First-principles data

sapphire (Al2O3), nearest-neighbor Hf_Al–H_i pair, net spin 0 μB at charge +2 and 1 μB at charge +1, in a metastable form at charge +1 by HISS (remark: one charge is never the lowest (negative U); the pair isn't bound at some charges; such barriers missed their lab check, and real ones can be far lower) → classical barrier to electron trapping by the defect in charge state +2, from configuration-coordinate curves 0.19 eV, Marcus activation energy for electron capture by the defect in charge state +2 0.19 eV
diamond-cubic Ge, nearest-neighbor B_Ge–S_Ge pair, in its lowest form at each charge by r2SCAN meta-GGA → lowest eigenvalue of the elastic dipole tensor in charge state +1, with the Fermi level at the VBM (positive for lattice expansion) -9.6 eV, intermediate principal value of the force dipole tensor (elastic dipole, positive for dilation of the crystal) in the +1 charge state, E_F at the valence band top -9.6 eV, maximum eigenvalue of the elastic dipole tensor P_ij for q = +1 and E_F = E_VBM (positive = expansive) 1.5 eV
Mg-substituted 4H-SiC (P63mc, dopant concentration 7.6×10²⁰ cm⁻³, 1.56% of C positions), periodic array of neutral dopants, site beside 4 Si (hexagonal), at the undoped r2SCAN lattice, site symmetry m, no spin-orbit coupling by HSE06 on r²SCAN geometries (remark: not checked against measurements; another form is close in energy, and other methods may prefer it) → mag. moment/dopant 2 μB, site-projected magnetic moment of Mg 0.09 μB, spin magnetic moment on the atoms coordinating Mg 0.53 μB
W-O bond breaking by F⁻(aq) in WO3 modeled as a WO2(OH)-OWO2OH cluster, 6 further explicit waters, etchant at 1 mol/L, a path on which the metal first binds the new group by ωB97M-V/SMD//B3LYP-D4 (remark: this method missed its lab check; the metal has fewer neighbors than in many solids, so may react far more easily than its film; the metal may hold too few waters; ωB97M-V's barriers on metals are below measured ones; forms with a further bridge, which can be much lower, were left out) → activation free energy at 25 °C (largest rise from the reactants or any earlier minimum) 46.0 kJ/mol, log10 of the Eyring rate constant per bond (s⁻¹) at 25 °C and 1 M etchant 4.7
rutile MgF2 in P42/mnm, no. 136, O_F, in the growth that favours it most, with chemical potentials relative to the elements of -1.1 eV for O and -3.34 eV for F by r²SCAN with HSE06 band edges (remark: an unsure finite-size correction; not checked against measurements) → formation energy E_f of the defect with charge +3 for a Fermi level at the top of the valence band 0.27 eV, formation energy E_f of the defect with charge +2 for a Fermi level at the top of the valence band 0.34 eV
the reaction CH3CH(CH3)OH* → CH3CH(CH2)OH* + H* on Ru(0001) precovered with 9.8 O per nm², 1.02 nm² cell by r²SCAN+rVV10//rev-vdW-DF2 (remark: the same calculation in rev-vdW-DF2 missed its lab check on clean surfaces' barriers; the barrier may be too high, as the path starts above the reactants' lowest state) → E_a from the adsorbed reactant 0.96 eV, difference in gas-referenced transition-state energy between the covered and clean surfaces (covered − clean) 0.03 eV
hydroxylated (-111) surface of monoclinic HfO2 with 2.3 terminal and 2.3 bridging OH groups per nm², Ru atom (in a molecule with no bond to the surface; bonded to 10 C) of intact adsorbed Ru(EtCp)2, coverage 0.76 per nm² by PBEsol ΔSCF on r²SCAN+rVV10 geometries (remark: not checked against measurements; less sure for a transition metal in a compound) → core-level Ru 3d5/2 binding-energy shift (relative to Ru bonded to 10 C in gaseous Ru(EtCp)2) -0.34 eV
bixbyite (Ia-3) In2O3 with a hydroxylated (111) face carrying bridging OH at an areal density of 3.4 nm⁻², surface In atom (bonded to 5 O; 1.5 Å below the adsorbate-free surface's top heavy atom) beside the adsorbed product of the step O-H* + GaEt3 → O-GaEt2* + C2H6, coverage 0.56 per nm² by r²SCAN on r²SCAN+rVV10 geometries (remark: the product may have lower forms) → ground-state q_Bader(In) 1.88 e, Bader charge of In with the core hole (hole charge included) 2.28 e
hydroxylated hexagonal La2O3(0001), with 10.0 OH per nm², reaction OH* + N2H4 → NHNH2* + H2O (surface group's replacement), 1.20 nm² cell by r²SCAN+rVV10 (remark: the saddle may be that of another motion) → d(H–O) at the TS (bond formed) 1.05 Å, d(La–N) at the TS (bond formed) 2.59 Å, d(N–H) at the TS (bond cleaved) 1.58 Å, TS bond length of the shorter of the two La–O bonds that are cleaved 2.82 Å, R(La-O) in the transition-state geometry, longer of the two bonds broken 4.54 Å, lower bound on the imaginary frequency of the transition state 36 1/cm
monolayer of WSe2, one impact of a neutral 25 eV Ar atom, incident along the normal, on a line that passes 1.12 Å from Se at the top and 1.16 Å from W 1.7 Å below the top, slab at 0 K by r²SCAN molecular dynamics (remark: not checked against measurements; one trajectory, not a mean) → final kinetic energy of the scattered Ar atom 6.18 eV, scattered Ar energy normalized to its incident energy 24.7 %, final polar angle of the scattered Ar atom relative to the surface normal 15 degrees, angle between the incident and final velocities of the scattered Ar 165 degrees
amorphous indium-zinc oxide (2:1 In:Zn), H atom (of a hydroxyl; nearest O at 0.971 and 2.13 Å; its O has In at 2.25 Å (which has 5 O), In at 2.29 Å (6 O), In at 2.32 Å (6 O)) at interstitial H (charge +1; as a hydroxyl; nearest metals Zn at 2.4 Å, In at 2.6 Å, Zn at 2.8 Å, In at 2.9 Å and In at 2.9 Å) by HSE06 on r²SCAN geometries (remark: such values missed their lab check, which had only other elements; a learned potential made the glass) → NQCC C_Q for ²H 0.281 MHz, asymmetry parameter η of the electric field gradient tensor 0.08
amorphous InGaZnO_x (In/Ga/Zn molar ratio 1/3/2), O atom (bonded to 2 In and 2 Zn; 2.92 Å from the defect) at an O vacancy (charge +2; the missing O was bonded to 1 In, 2 Ga and 1 Zn; nearest metals In at 2.0 Å, Ga at 2.3 Å, Zn at 2.4 Å, Ga at 2.4 Å and In at 2.7 Å) by r2SCAN meta-GGA (remark: not checked against measurements; a learned potential made the glass; includes a lasting rearrangement of the glass; without the cell's charged background, about 0.2 eV higher per unit of positive charge; with the core hole its sign may differ) → initial-state O 1s binding energy relative to the average for oxygen in the defect-free film -0.09 eV, ΔE_B(O 1s, initial state) with respect to the same site in the defect-free cell 0.43 eV
clean Ir(111) single-crystal surface, ordered monolayer of the phosphonic acid C6H2F5O3P (R-PO(OH)2 → RPO3H* + ½ H2, R = pentafluorophenyl), 3.14 molecules per nm², 2 per cell by r²SCAN+rVV10 on rev-vdW-DF2 geometries (remark: not checked against measurements) → surface work function prior to functionalisation 5.64 eV
an extra Li atom in amorphous TaC, relaxed from the largest voids, mean over sites by r2SCAN meta-GGA (remark: this method missed its lab check; a learned potential made the glass; the glass settled further at some sites; single hops understate the barrier to diffusion) → smallest single-jump activation barrier 1.66 eV
α-quartz GeO2 in P3121, N on O's site, net spin 1 μB at charge 0 and 0 μB at charge -1 by HISS (remark: such values missed their lab check) → vertical emission energy for radiative capture of an electron by the defect in charge state 0 1.32 eV, E_abs for electron photoemission to the conduction band from q = -1 (vertical) 3.74 eV, vertical emission energy for radiative hole capture at charge state -1 3.17 eV, vertical hole photoionization energy of the defect in charge state 0 5.59 eV
amorphous Ga-Zn oxide (Ga:Zn = 5:1), O vacancy holding one H (charge 0; with one electron trapped on metals) by HSE06 on r²SCAN geometries (remark: not checked against measurements; a learned potential made the glass; such forms are almost never the stable ones; some sites may ionize in a larger cell; some sites aren't minima in HSE06) → σ of the entire EPR pattern (In, Ga and H hfs), avg. of 32 sites 98.8 mT, minimum standard deviation of the full EPR spectrum due to In, Ga and H hyperfine coupling among 32 sites 44.5 mT, SD of the complete ESR hyperfine pattern from In, Ga and H (maximum of 32 sites) 195.3 mT, spread in overall ESR rms width from combined In, Ga and H hfs (1σ over 32 sites) 43.4 mT
amorphous indium-gallium oxide (1:5 In:Ga), Ga atom (neighbours O at 1.82, 1.82, 1.84 and 1.89 Å; nearest metal Ga at 3.15 Å), defect-free, quenched sample 6 by r2SCAN meta-GGA (remark: not checked against measurements; a learned potential made the glass) → initial-state Ga 1s binding energy relative to the average for gallium in the defect-free film 0.10 eV
first intermediate in the aqueous cleavage of the Si-H bond of Si(SiH3)2(OH)-H (a cluster model of silicon) by OH⁻, 3 further explicit waters, etchant at 1 mol/L, associative path; at this point: adduct by B3LYP-D4/C-PCM → Si–H(leaving group) distance 1.488 Å
monoclinic ZrO2 in P21/c, Al on Zr's site next to interstitial H, charge -1, spin 1/2, about C1 symmetry, nucleus: Zr with 7 O at 2.08 to 2.41 Å, with the most spin by HSE06 hybrid DFT (remark: this charge is never the stable one) → spin-up minus spin-down electron count in the atom's Voronoi cell 0.358 electrons, local s-channel spin population (PAW-sphere projection) 0.029 electrons, d-projected spin magnetization within the atom's PAW sphere 0.269 electrons
HfZrO4 in Pc, no. 7, nearest-neighbor Sr_Hf–W_Hf pair, polar orthorhombic phase, Hf and Zr in alternate (001) planes, charge +1, spin 1/2, about C1 symmetry, nucleus: Zr with 7 O at 2.03 to 2.29 Å, 4.02 Å from the atom with the most spin by PBEsol on HSE06 geometries (remark: this charge is never the stable one; the isotropic part lacks core polarization) → b(⁹¹Zr) (axial hf coupling, A∥ = a + 2b) -5.78 MHz
Ta4N3 in I4/mmm, no. 139, F_i migration, on the way F takes a site of N and pushes that atom out, in the slowest direction, nearly isotropic by RPBE + harmonic transition-state theory on rescaled r²SCAN geometries and vibrations (remark: not checked against measurements) → log10 of the diffusion coefficient in m²/s at 100 °C -38.6, log10 of the diffusion coefficient in m²/s at 400 °C -24.3, log10 of the diffusion coefficient in m²/s at 800 °C -17.7, activation energy for diffusion from the Arrhenius slope at 400 °C 2.37 eV, base-10 logarithm of the Arrhenius prefactor for diffusion in m²/s at 400 °C -6.6
Ti2N in P42/mnm, no. 136, Na_Ti, rich limits set by the pure elements or spontaneous vacancies, ignoring other compounds by optB86b-vdW on r²SCAN geometries (remark: not checked against measurements) → dissolution energy of Na from bulk Na (Ti-rich) 3.78 eV, dissolution energy of Na from bulk Na (N-rich) 1.60 eV
Re in P63/mmc, no. 194, self-supporting film (orientation (10-10), thickness 3.11 nm), 26 atomic layers, both faces Re-terminated and cut 0.80 Å above the next layer, 300 K, current along [1-210], by projection on atomic spheres by r2SCAN meta-GGA → layer-resolved ballistic conductance fraction (layer 19 from the top) 3.6 %, layer-resolved ballistic conductance fraction (layer 20 from the top) 3.8 %, layer-resolved ballistic conductance fraction (layer 21 from the top) 3.5 %, layer-resolved ballistic conductance fraction (layer 22 from the top) 3.5 %, layer-resolved ballistic conductance fraction (layer 23 from the top) 3.4 %, layer-resolved ballistic conductance fraction (layer 24 from the top) 4.3 %
InAl3P4 in P-43m, no. 215, Ge_Al, an ordered alloy by DD-RSH-CAM → nearest-neighbour Ge–P distance, charge state -1 2.53 Å, distance of the Ge atom from the lattice site, charge -1 0.03 Å